Calculated properties

r²SCAN predicts that ReSi on Si(111) has an interfacial energy γ of 0.809 J m⁻². r²SCAN gives the interface between HfSi₂ and GaP(001) an interfacial energy γ of -0.0193 J m⁻². r²SCAN gives Pd on InP(110) an interfacial energy γ of -1.95 J m⁻². r²SCAN gives the interface between Zr₅Si₃ and CdS(0001) an interfacial energy γ of -0.426 J m⁻². r²SCAN predicts that the interface between C₄₉-TiSi₂ and Ga₂AsP(001) has an interfacial energy γ of 0.328 J m⁻². r²SCAN predicts that the interface between V₃Si and ZnS(110) has an interfacial energy γ of 0.623 J m⁻². r²SCAN predicts that the interface between Zr₅Si₃ and BeTe(001) has an interfacial energy γ of 0.655 J m⁻². r²SCAN gives the interface between Pt and InGaAs₂(001) an interfacial energy γ of -0.402 J m⁻². r²SCAN gives the interface between Ni₂Ge and CdS(0001) an interfacial energy γ of 1.04 J m⁻². r²SCAN predicts that the interface between Ti and BeTe(110) has an interfacial energy γ of 0.121 J m⁻². r²SCAN gives the interface between Ru and InGaAs₂(110) an interfacial energy γ of 1.05 J m⁻². r²SCAN predicts that the interface between Er and AlSb(110) has an interfacial energy γ of -1.46 J m⁻².